Simulation summary

HSE06 (partly with r2SCAN force constants) + T-matrix and Boltzmann transport run on indium(III) nitride (InN), La_In defect, defect charge q = 0, n_def = 1 × 10^20 cm^-3, orientation-averaged (remark: the same calculation in r2SCAN missed its lab check) finished: phonon thermal conductivity at 300 K with mean free paths limited to 20 nm by boundary scattering = 11.3 W/mK, phonon thermal conductivity at 300 K with mean free paths limited to 100 nm by boundary scattering = 27.2 W/mK, phonon thermal conductivity at 300 K with mean free paths limited to 1000 nm by boundary scattering = 52.0 W/mK
HSE06 (partly with r2SCAN force constants) + T-matrix and Boltzmann transport run on 4H-carborundum, W_C defect, 4H, C(h) site, q = +2, W off-site in an interstitial-vacancy-like geometry, no phonon-carrier scattering, isotropic average (remark: the same calculation in r2SCAN missed its lab check on dopants that give free carriers; the defect's scattering is probably a little low; from a small supercell, whose images affect the defect strongly) finished: lattice thermal conductivity κ_L (300 K, 1e17 defects/cm³) = 462 W/mK, phonon thermal conductivity at 300 K and a defect density of 1 × 10¹⁸ cm⁻³ = 404 W/mK, phonon contribution to the thermal conductivity at 300 K with 1 × 10¹⁹ defects per cm³ = 242 W/mK, lattice thermal conductivity at 300 K for a defect concentration of 1 × 10²⁰ cm⁻³ = 87.2 W/mK
PBEsol (partly with r2SCAN force constants) + T-matrix and Boltzmann transport run on α-Ga2O3 [R-3c], Fe on Ga's site, charge +2, 3 unpaired electrons, no free-carrier scattering, 1e20 defects/cm³, averaged over directions (remark: the same calculation in r2SCAN missed its lab check on dopants that give free carriers; the defect's scattering is probably a little low; leaves out scattering by the defect's spin or reorientation) finished: lattice thermal conductivity at 300 K with defect scattering from force-constant changes only = 13.8 W/mK
r2SCAN + T-matrix and Boltzmann transport run on rhombohedral IGZO (ZnInGaO4) [R3m], Fe_In defect, ordered structure, charge state +1, 4 unpaired electrons, phonon-carrier scattering neglected, defect concentration 1×10²⁰ cm⁻³, directionally averaged (remark: this method missed its lab check on dopants that give free carriers; the defect's scattering is probably a little low; leaves out scattering by the defect's spin or reorientation; the change in the bonds probably reaches beyond the atoms calculated; the real, disordered material conducts heat much less well) finished: phonon thermal conductivity at 300 K with mean free paths limited to 20 nm by boundary scattering = 5.03 W/mK, phonon thermal conductivity at 300 K with mean free paths limited to 100 nm by boundary scattering = 8.46 W/mK, phonon thermal conductivity at 300 K with mean free paths limited to 1000 nm by boundary scattering = 13.9 W/mK
PBEsol (partly with r2SCAN force constants) + T-matrix and Boltzmann transport run on zinc(II) oxide (ZnO), Mn_Zn defect, charge state +1, 4 unpaired electrons, free-carrier scattering neglected, defect concentration 1 × 10²⁰ cm⁻³, directionally averaged (remark: the same calculation in r2SCAN missed its lab check on dopants that give free carriers; the defect's scattering is probably a little low; leaves out scattering by the defect's spin or reorientation; from a small supercell, whose images affect the defect strongly; sensitive to a small gap between the defect's levels) finished: lattice thermal conductivity at 300 K with defect scattering from force-constant changes only = 34.6 W/mK
PBEsol (partly with r2SCAN force constants) + T-matrix and Boltzmann transport run on gallium(III) nitride (GaN), W_Ga defect, charge state +1, 2 unpaired electrons, free-carrier scattering neglected, defect concentration 1 × 10²⁰ cm⁻³, directionally averaged (remark: the same calculation in r2SCAN missed its lab check on dopants that give free carriers; leaves out scattering by the defect's spin or reorientation; from a small supercell, whose images affect the defect strongly) finished: lattice thermal conductivity at 300 K with defect scattering from the mass difference only = 110 W/mK
HSE06 (partly with r2SCAN force constants) + T-matrix and Boltzmann transport run on magnesia (MgO), Pd_Mg defect, charge q = 0, 2S = 2, n_def = 1×10²⁰ cm⁻³ (remark: the same calculation in r2SCAN missed its lab check; leaves out scattering by the defect's spin or reorientation) finished: lattice thermal conductivity at 300 K with defect scattering from the mass difference only = 44.8 W/mK, lattice thermal conductivity at 300 K with defect scattering from force-constant changes only = 50.8 W/mK
HSE06 (partly with r2SCAN force constants) + T-matrix and Boltzmann transport run on sapphire (aluminium oxide), Pt_Al defect, orientationally averaged, 1×10²⁰ cm⁻³ defects in the -3 charge state, Pt displaced from the lattice site on relaxation, without phonon–carrier scattering (remark: the same calculation in r2SCAN missed its lab check on dopants that give free carriers; the defect's scattering is probably a little low; may not be converged in the phonon mesh) finished: phonon thermal conductivity at 300 K with mean free paths limited to 20 nm by boundary scattering = 8.89 W/mK, phonon thermal conductivity at 300 K with mean free paths limited to 100 nm by boundary scattering = 12.3 W/mK, phonon thermal conductivity at 300 K with mean free paths limited to 1000 nm by boundary scattering = 16.0 W/mK